With PBEsol, we obtain for Bi2SO6 (space group C2/c) a lowest optical phonon at the zone centre (negative if imaginary) of 61.78 cm⁻¹, a mean electronic relative permittivity of 5.370 and a long-wavelength refractive index (mean over directions) of 2.317.
Calculations on ordered Sc0.4Ga0.2Al0.4N (space group R3m) with PBEsol yield a lowest optical phonon at the zone centre (negative if imaginary) of 112.8 cm⁻¹, a mean electronic relative permittivity of 8.338, a lattice thermal conductivity across the c axis at 300 K of 11.74 W/(m K) and a long-wavelength refractive index (mean over directions) of 2.888.
Calculations on Na2CaSnSTe3 (space group Cm) ((100) biaxial strain, ε = +2%) with PBEsol yield a lowest optical phonon at the zone centre (negative if imaginary) of 25.81 cm⁻¹.
Calculations on YAuSTe (space group R-3m) with rVV10 yield a lowest optical phonon at the zone centre (negative if imaginary) of 22.06 cm⁻¹.
Calculations on Ga2S2Se (space group Cc) (-3% biaxial strain in the (001) plane) with HSE06 yield a lowest optical phonon at the zone centre (negative if imaginary) of 64.82 cm⁻¹.
With GAM, we obtain for CaCu2Se2 (space group P-3m1) a lowest optical phonon at the zone centre (negative if imaginary) of 27.80 cm⁻¹.
Calculations on the Ir-In compound IrIn2 (space group C2/m) ((001) biaxial strain, ε = +4.5%) with PBEsol yield a lowest optical phonon at the zone centre (negative if imaginary) of 85.91 cm⁻¹.
With r2SCAN, we obtain for In3BN3P (space group P3m1) ((11-20) biaxial strain, ε = -2%) a lowest optical phonon at the zone centre (negative if imaginary) of 55.34 cm⁻¹.
With HSE06, we obtain for the Zn-Nb-Pt compound ZnNbPt2 (space group P4/mmm) a lowest optical phonon at the zone centre (negative if imaginary) of 89.83 cm⁻¹.
Calculations on Hf2ZrSSe5 (space group Cm) with r2SCAN+D3(BJ) yield a lowest optical phonon at the zone centre (negative if imaginary) of 57.41 cm⁻¹.
Calculations on GeSi4C4Sn (space group I-4) (-0.75% uniaxial strain along [001]) with PBEsol yield a lowest optical phonon at the zone centre (negative if imaginary) of 171.2 cm⁻¹, a mean lattice thermal conductivity at 300 K of 75.59 W/(m K), a lattice thermal conductivity across the c axis at 300 K of 75.87 W/(m K), a lattice thermal conductivity along the c axis at 300 K of 75.04 W/(m K) and a mean lattice thermal conductivity at 300 K with a single isotope of each element of 84.15 W/(m K).
With r2SCAN+D3(BJ), we obtain for RbAlC2O6 (space group R-3) a lowest optical phonon at the zone centre (negative if imaginary) of 94.13 cm⁻¹, a mean electronic relative permittivity of 2.482, a long-wavelength refractive index (mean over directions) of 1.575 and a birefringence (extraordinary less ordinary index) of -0.154.
With PET-MAD-S 1.6+D3(BJ) (machine-learned potential), we obtain for FrLiS (francium lithium sulfide) (space group Cmcm) a lowest optical phonon at the zone centre (negative if imaginary) of -92.14 cm⁻¹.
Calculations on Mg3SSe2 (space group Immm) ((001) biaxial strain, ε = +2%) with PBEsol yield a lowest optical phonon at the zone centre (negative if imaginary) of 105.0 cm⁻¹, a mean lattice thermal conductivity at 300 K of 4.155 W/(m K) and a mean lattice thermal conductivity at 300 K with a single isotope of each element of 4.205 W/(m K).
Calculations on the W-Zn-Al compound WZnAl2 (space group I-4m2) ((001) biaxial strain, ε = +2%) with r2SCAN yield a lowest optical phonon at the zone centre (negative if imaginary) of 137.2 cm⁻¹.
Calculations on the Ca-Ag compound Ca2Ag3 (space group P-3m1) with WC yield a lowest optical phonon at the zone centre (negative if imaginary) of 69.53 cm⁻¹.
Calculations on NaAgPtF6 (sodium silver platinum fluoride) (space group P312) with r2SCAN yield a lowest optical phonon at the zone centre (negative if imaginary) of -35.24 cm⁻¹.
With PET-OMat-S (machine-learned potential), we obtain for Mn2AlGe (manganese aluminum germanide) (space group I4mm) a lowest optical phonon at the zone centre (negative if imaginary) of 105.0 cm⁻¹.
With PBEsol, we obtain for CoPt4Ni (space group P4/mmm) (+0.75% uniaxial strain along [100]) a lowest optical phonon at the zone centre (negative if imaginary) of 67.83 cm⁻¹.
Calculations on AuGaS2 (gold gallium sulfide) (space group R-3m) with MACE-MPA-0 (machine-learned potential) yield a lowest optical phonon at the zone centre (negative if imaginary) of 65.15 cm⁻¹.
Calculations on Ca2SnSb2 (calcium tin antimonide) (space group Immm) with r2SCAN yield a lowest optical phonon at the zone centre (negative if imaginary) of 61.91 cm⁻¹.
Calculations on MgY3N (magnesium yttrium nitride) (space group Pm-3m) with r2SCAN yield a lowest optical phonon at the zone centre (negative if imaginary) of 117.5 cm⁻¹.
Calculations on ordered Mg0.75Hg0.25S (space group Cmmm) (sheared by +1.8% between the [100] and [010] axes) with PBEsol yield a lowest optical phonon at the zone centre (negative if imaginary) of 12.71 cm⁻¹.
With HISS, we obtain for Hf2Nb2Al3 (space group P6/mmm) a lowest optical phonon at the zone centre (negative if imaginary) of 94.83 cm⁻¹.
With GFN1-xTB (tight binding), we obtain for ordered Ge0.2Si0.8 (space group I-4m2) (under 0.5 GPa pressure) a lowest optical phonon at the zone centre (negative if imaginary) of 73.74 cm⁻¹.
Calculations on InP3Sb4 (space group Cm) (on the lattice of InB3Sb4) with PET-OMat-S (machine-learned potential) yield a lowest optical phonon at the zone centre (negative if imaginary) of -78.96 cm⁻¹.
Calculations on the Ca-La-Au-Cu compound CaLaAuCu (space group Amm2) with SevenNet-0 (machine-learned potential) yield a lowest optical phonon at the zone centre (negative if imaginary) of 66.36 cm⁻¹.
Calculations on ordered Ba2BO3Br0.5Cl0.5 (space group P3m1) with r2SCAN+D3(BJ)-ATM yield a lowest optical phonon at the zone centre (negative if imaginary) of 52.32 cm⁻¹, a mean electronic relative permittivity of 3.029, a long-wavelength refractive index (mean over directions) of 1.740 and a birefringence (extraordinary less ordinary index) of -0.049.
Calculations on Al3As2Sb (space group Cmc2_1) with r2SCAN yield a lowest optical phonon at the zone centre (negative if imaginary) of 52.58 cm⁻¹, a mean lattice thermal conductivity at 300 K of 36.35 W/(m K) and a mean lattice thermal conductivity at 300 K with a single isotope of each element of 36.95 W/(m K).
With HISS, we obtain for ordered In0.25Ga0.75Sb0.5As0.5 (space group Amm2) a lowest optical phonon at the zone centre (negative if imaginary) of 44.01 cm⁻¹.
Calculations on the Mn-Cu compound MnCu8 (space group I4/mmm) with PBEsol (remark: not the ground state) yield a lowest optical phonon at the zone centre (negative if imaginary) of 145.3 cm⁻¹.
Calculations on ordered In0.875Al0.125P (space group R3m) with PET-MAD-S 1.6+D3(BJ) (machine-learned potential) yield a lowest optical phonon at the zone centre (negative if imaginary) of 27.57 cm⁻¹, a mean lattice thermal conductivity at 300 K of 33.43 W/(m K), a lattice thermal conductivity across the c axis at 300 K of 37.23 W/(m K), a lattice thermal conductivity along the c axis at 300 K of 25.84 W/(m K) and a mean lattice thermal conductivity at 300 K with a single isotope of each element of 33.61 W/(m K).